First-principles data

| Compound | Symmetry | Case | Method | Remark | Result |
|---|---|---|---|---|---|
| Ba-doped antipolar orthorhombic Pbca HfO2 with 6.25% Ba on the cation sites and 3.12% charge-compensating O vacancies on the O sites | - | εxx = εyy = -2% referred to the polar phase's (111) plane, this phase's own lowest-energy orientation, one SQS realization, Hf30Ba2O62 | GGA-PBEsol | not checked against measurements | minimum pseudocubic lattice parameter 4.962 Å; intermediate pseudo-cubic cell parameter 5.085 Å; max(apc, bpc, cpc) 5.238 Å |
| GaAs | - | O_As center, M_tot = 1 μ_B at q = 0, M_tot = 0 μ_B at q = -1 | r²SCAN | one charge is never the lowest (negative U); such values missed their lab check | relaxation energy in charge state -1, from the equilibrium geometry of charge state 0 0.45 eV |
| the reaction SiH3CH3* → SiH2CH3* + H* on Si-terminated IrSi(011) (axes b < a < c) precovered with 4.4 PF3 per nm² | - | 1.57 nm² cell | harmonic transition-state theory on optB88-vdW//rev-vdW-DF2 | the same calculation in rev-vdW-DF2 missed its lab check on clean surfaces' barriers; any barrier to entering the layer is left out | log10(reaction probability per collision from the gas) at 300 °C, site blocking by the layer ignored -3.7 |
| amorphous In-Ga-Zn oxide (In:Ga:Zn = 1:2:1) | - | Ga atom (neighbours O at 1.78, 1.85, 1.86 and 2.10 Å; nearest metal Zn at 2.91 Å; 2.61 Å from the defect) at an O vacancy (charge +2; the missing O was bonded to 1 In, 1 Ga and 1 Zn; nearest metals In at 2.1 Å, Zn at 2.3 Å, Ga at 2.6 Å, Ga at 3.7 Å and Ga at 3.9 Å) | HSE06 ΔSCF on r²SCAN geometries | not checked against measurements; a learned potential made the glass; without the cell's charged background, about 0.2 eV higher per unit of positive charge | Ga 2p core-level binding energy shift relative to the Ga average in the defect-free film 0.45 eV |
| O vacancy near the interface of SiO2 on a Si0.5Ge0.5(001) layer strained to the Si lattice | - | 2.0 Å into the amorphous SiO2 from interface 1, total charge 0, reaction: Si-Si + HF → Si-F + H-Si | HISS | one path at one site in one model; an end point may not be fully relaxed; more than one step, with one saddle converged; the path dips below its end; the products have a lower arrangement; not checked against measurements | reverse reaction barrier 1.95 eV |
| RhCl3 on Al/Rh-terminated RhAl(110) with 11.9 preadsorbed H atoms/nm² | - | slab area 1.01 × 10⁻¹⁴ cm² per cell | r²SCAN+rVV10//rev-vdW-DF2 | the same calculation in rev-vdW-DF2 missed its lab check on clean surfaces; it may split as it lands | E_ads (negative if bound) -4.71 eV |
| amorphous In-Ga-O with In:Ga = 1:5 | - | O atom (bonded to 2 In and 1 Ga at 1.82 to 2.08 Å), undefected host, quenched structure no. 5 | r²SCAN | such values missed their lab check; a learned potential made the glass | ¹⁷O C_Q 4.78 MHz; EFG asymmetry parameter η 0.34 |
| amorphous In-Zn-O with In:Zn = 1:5 | - | Zn atom (bonded to 4 O; to 5 O without the defect; 2.22 Å from the defect) at an O vacancy (charge +2; the missing O was bonded to 1 In and 3 Zn; nearest metals Zn at 2.0 Å, Zn at 2.2 Å, Zn at 2.5 Å, In at 2.6 Å and In at 3.3 Å) | HSE06 on r²SCAN geometries | such values missed their lab check; a learned potential made the glass | ⁶⁷Zn quadrupole coupling constant (C_Q) 40.5 MHz |
| Si2H6 adsorbed on Si-terminated NbSi2(10-12) precovered with 3.9 N(CH3)2 per nm² | - | 1.53 nm² cell | optB88-vdW//rev-vdW-DF2 | the same calculation in rev-vdW-DF2 missed its lab check on clean surfaces; the layer rearranges into a higher form than its reference, and a lower one may exist; an adsorbed state may be short-lived | E_ads (negative if bound) -0.22 eV |
| A-La2O3 | - | Y_La-N_O associate, charge 0, spin 1/2, on the O site with 6 La at a mean 2.73 Å, about Cs symmetry, nucleus: La with 6 O at 2.36 to 2.72 Å and 1 N at 2.71 Å, 2.71 Å from the atom with the most spin, mean of 2 alike | DD-PBE0 on HSE06 geometries | - | spin-up minus spin-down electron count in the atom's Voronoi cell 0.011 electrons |
| polar Pca2₁ phase of Hf0.5Zr0.5O2 with 12.5 cat.% Ce | - | biaxially strained (+2%) (001) film, single Hf14Zr14Ce4O64 SQS, coherent polarization reversal by exchange of the polar and nonpolar spacer layers | HSE06 on r²SCAN+rVV10 geometries | - | calculated electronic band gap (at the transition state) 3.9 eV |
| single Ga atom on a suspended 1T-PtSe2 monolayer containing a single Pt vacancy | - | - | r²SCAN+rVV10 | this method missed its lab check | transition-state energy for penetration relative to the free atom -2.11 eV; ΔETS for passing through the sheet (ref. bulk Ga) 0.92 eV; energy at the top of the pass-through path measured from the adatom state on the pristine monolayer -0.35 eV |
| Ge | Fd-3m, #227 | ordered alloy formed by replacing 1 out of every 16 Ge atoms with In, neutral Ge15In supercell, space group F-43m, (111)[11-2] shear, all other stress components relaxed | r²SCAN | not checked against measurements; earlier instabilities weren't tested | theoretical shear strength at the first true-stress peak 5.42 GPa; engineering shear strain γm corresponding to the stress maximum 25.9 %; solute-induced relative change in the ideal shear strength (ISS) of the host -12.4 % |
| sapphire (Al2O3) | - | Zn_Al-Y_Al associate, most stable configuration of each charge state | HSEsol | not checked against measurements | Ω_rel at q = 0 16.8 Å^3 |
| La-doped polar orthorhombic HfO2 (Pca2₁) with La on 6.25% of cation sites and charge-compensating vacancies on 1.56% of O sites | - | (111) epitaxial film, biaxial strain of 0%, alloy modelled by one Hf30La2O63 SQS, spatially uniform switching by oxygen transit through the metal planes, via Pbcm | r²SCAN+rVV10 | this method missed its lab check; real films switch at far lower fields | ideal coercive field from the steepest point of the switching energy profile, forward 18.4 MV/cm; backward-switching intrinsic Ec, from the steepest gradient of the energy–polarization path 17.4 MV/cm |
| gaseous Ga(NHMe)3 | - | name: tris(methylamido)gallium | binary-encounter-Bethe (BEB) theory on G0W0 levels//ωB97X-D3(BJ) | not checked against measurements | electron ionization (EI) cross-section peak energy 76 eV |
| the reaction Mo((CH3)3CN)2(N(CH3)2)2* → Mo(CH3C(CH2)(CH3)N)((CH3)3CN)(N(CH3)2)2* + H* on Mo(321) precovered with 5.4 CO per nm² | - | 1.67 nm² cell | harmonic transition-state theory on optB88-vdW//rev-vdW-DF2 | the same calculation in rev-vdW-DF2 missed its lab check on clean surfaces' barriers; may be too fast, as any rise to the separated fragments isn't counted | 200 °C forward rate constant, log10(k/s⁻¹) 6.8; 300 °C forward rate constant, log10(k/s⁻¹) 8.0; 400 °C forward rate constant, log10(k/s⁻¹) 8.7; log10(reaction probability per collision from the gas) at 300 °C, site blocking by the layer ignored 0.0 |
| bare Ir(111) surface | - | gain peak (mostly the scissor of NH2 bonded to two Ir) in the infrared difference spectrum (after less before, reacting groups only, field normal to the surface, 20 cm-1 line width) of the step N2H4 → NH2* + NH2* (N2H4 dissociates at its N-N bond), computational cell 1.0 nm² in area | r²SCAN+rVV10 | not checked against measurements; the product may have lower forms | IR intensity increase ΔI per cell, as one line of the same peak height 59 km/mol |
| adsorbed CHCHCHCHC → adsorbed CHCCHCHC + adsorbed H on η2-CuAl(001) with Al/Cu termination, lattice axes labelled so that b < c < a | - | - | rev-vdW-DF2 | - | stretched C-H bond length in the TS geometry (bond breaking) 1.60 Å; modulus of the imaginary harmonic frequency of the transition structure on a rigid slab 1203 1/cm; net QTAIM charge on the adsorbate in the transition state -3.09 e; zero-point vibrational energy correction to the forward reaction barrier -0.25 eV |
| HfO2 | Pca21, #29 | C_O-C_O associate, charge -1, at a 4-fold site of O, C1 symmetry, local vibrational mode: the highest of 2, mainly a stretch of C-C | PBEsol at r²SCAN's lattice | its lab check passed, but had no case like this | harmonic frequency ω 1078 1/cm |
| gas-phase reaction CoCp(CO) + Si(OOH)(OSiH3)3 → CoH(OOSi(OSiH3)3)Cp(CO) | - | second reactant: a molecular model of a hydroperoxide; surface modeled: silica | r²SCAN-D4//ωB97X-D3(BJ) | not checked against measurements | ΔHr(T = 298 K) -63.2 kJ/mol |
| a-InGaZnO4 functionalized with OH at 6.9 groups/nm² | - | N atom (in C8H18N2W; bonded to C and W) of the adsorbed product of the step O-H* + O-W(NtBu)2(NMe2)* → (O)2W(NtBu)2* + HNMe2 (earlier: W(NtBu)2(NMe2)2 binds at O-H and loses NMe2 as HNMe2), at a coverage of 0.86/nm² | r²SCAN+rVV10 | one small patch, and a learned potential made the glass; the surface is metastable, as it has a lower form; the product may have lower forms | r(N-C) 1.44 Å; r(N-W) 1.75 Å; height relative to the topmost heavy atom of the surface before adsorption 1.5 Å |
| Re | P63/mmc | free-standing 1 nm diameter [0001] nanowire, 24 atoms per repeat | r²SCAN | - | average bond length change upon relaxation from the ideal cut -1.9 %; maximum transverse internuclear separation d_max in the wire 8.1 Å |
| Ti5Si3 | P63/mcm | Y migration by the vacancy mechanism, on Ti's site, paired with a vacancy of Ti | optB86b-vdW on r²SCAN geometries | not checked against measurements; an upper bound; activation energies built on it missed their lab check | Em along [001] 2.75 eV; upper bound on the migration barrier for three-dimensional diffusion 4.07 eV; E_saddle,max (solute hops) − E_min (solute–vacancy pair) 1.54 eV |